Simulation summary

TASK gives rhombohedral ScZnAlO4 in No. 160 a calculated direct band gap of 4.933 eV.

DFT (r2SCAN) predicts that Cs2AuAs in Cmcm (at 6 GPa) has an average volume per atom of 30.1 A^3/atom.

DFT (LDA) gives rhombohedral Sc2CdO4 in No. 160 an average volume per atom of 12.8 A^3/atom.

r²SCAN+rVV10 predicts that monoclinic Hf2SnPtSe8 in No. 10 (+1.2% [100] uniaxial strain) has an average volume per atom of 24.9 A^3/atom.

r²SCAN+D3(BJ)-ATM gives rhombohedral RbB2NbO6 in No. 148 a calculated E_gap of 2.69 eV.

hybrid DFT (HSE06) predicts that monoclinic ordered Cs0.5Rb2.5AuBr2 in No. 12 (biaxially strained by -0.5% in the (001) plane) has a calculated direct band gap of 3.759 eV.

DFT (PBEsol) predicts that rhombohedral FeRh2In in No. 166 (biaxially strained by +1% in the (0001) plane) (remark: not the ground state) has an electronic DOS in a window of about ±0.4 eV centered on the Fermi energy of 0.931 states/eV per atom, a maximum zone-centre vibrational frequency of the computational cell of 214.2 cm⁻¹, a largest local magnetic moment (spin contribution) of 3.321 Bohr magnetons, a strain energy of 3.026 meV/atom and a ⟨σ∥⟩ (tension positive) of 3.283 GPa.

DFT (r2SCAN) predicts that Be3Zn2Se5 in R3m (remark: without LO-TO splitting) has a highest phonon wavenumber at q = 0 (without LO–TO splitting) of 557 cm⁻¹.

r²SCAN+D3(BJ) predicts that monoclinic Ga2S2Te in No. 9 has an enthalpy of formation of -0.69 eV per atom.

DFT (r2SCAN) gives GaSbO4 in P21/c a static dielectric constant κ of 12.4.

DFT (r2SCAN) gives RbLa2TlSe4 in P-6m2 (on the lattice of RbY2TlSe4) a calculated E_gap of 1.98 eV.

hybrid DFT (HSE06) gives hexagonal LaAgPb in No. 186 an average volume per atom of 27.6 A^3/atom.

BEEF-vdW predicts that monoclinic PbAtI in No. 8 has a ΔH_mix relative to PbAt2 (P63mc) and PbI2 (P63mc) of 0.165 meV/atom.

vdW-DF-cx gives tetragonal VRu2Zn in No. 123 an electronic DOS in a window of about ±0.2 eV centered on the Fermi energy of 0.693 states/eV per atom and an average Fermi velocity of 3.506 10⁵ m/s.

DFT (r2SCAN) gives tetragonal ordered MgMnSi0.75Ge0.25 in No. 107 (remark: not the ground state; doubtful: the cells may be in different spin or electronic states, so their differences needn't come from the stated change) a unit cell dimension a of 5.449 angstrom, a c-axis lattice parameter of 12.88 angstrom, a theoretical density of 4.113 g cm⁻³, a mean nearest-neighbour (NN) spacing of 2.547 angstrom, a shortest Mg–X distance (X in the first shell) of 2.730 angstrom and a distance from magnesium to the furthest atom in its first coordination sphere of 2.916 angstrom.

PET-MAD-S 1.6 (machine-learned potential) gives Mg2Cu3Sb in P-3m1 (remark: without LO-TO splitting) a highest phonon wavenumber at q = 0 (without LO–TO splitting) of 272 cm⁻¹.

DFT (PBEsol) predicts that HfAgCuIn in F-43m (remark: doubtful: two programs disagree under PBEsol) has an electron-phonon coupling strength λ of 0.334.

DFT (LDA) gives LaAlSi in P-6m2 (remark: doubtful) an average Fermi velocity of 4.051 10⁵ m/s.

DFT (r2SCAN) predicts that hexagonal La2O in No. 186 has a theoretical density of 6.252 g cm⁻³, a mean nearest-neighbour (NN) spacing of 2.573 angstrom, a unit cell dimension a of 3.792 angstrom, a c-axis lattice parameter of 12.53 angstrom and an average La-site bond length (3 nearest neighbors) of 2.575 angstrom.

DFT (PBEsol) gives cubic BaWF6 in No. 225 an enthalpy of formation of -2.86 eV per atom.

DFT (PBEsol) gives CaMgAgY in F-43m (+2.4% uniaxial strain along [110]) (remark: without LO-TO splitting) a highest phonon wavenumber at q = 0 (without LO–TO splitting) of 231 cm⁻¹.

DFT (r2SCAN) gives orthorhombic Ca3Y2LuRh6 in No. 65 an electronic DOS in a window of about ±0.4 eV centered on the Fermi energy of 0.376 states/eV per atom, a maximum zone-centre vibrational frequency of the computational cell of 244.7 cm⁻¹ and a ΔH_mix relative to CaYRh2 (P4/mmm) and CaLuRh2 (P4/mmm) of 1.633 meV/atom.

DFT (r2SCAN) gives tetragonal SrCo2Ge2 in No. 139 (fixed SrRu2Ge2 cell) a ⟨ρλ⟩ (orientational average) of 15.09 10⁻¹⁶ Ω m², a resistivity–mean free path product in the basal plane of 13.13 10⁻¹⁶ Ω m² and a c-axis resistivity scaling figure of merit (ρ0λ) of 21.47 10⁻¹⁶ Ω m².

PET-MAD-S 1.6 (machine-learned potential) gives β-Ga2O3 (-1.6% [100] uniaxial strain) a κl,avg (300 K) of 15.89 W m⁻¹ K⁻¹ and a direction-averaged lattice contribution to the thermal conductivity at 300 K with every element isotopically pure of 16.05 W m⁻¹ K⁻¹. Experimentally, unstrained Ga2O3 (β, C2/m) has a thermal conductivity of 21 W/(m K).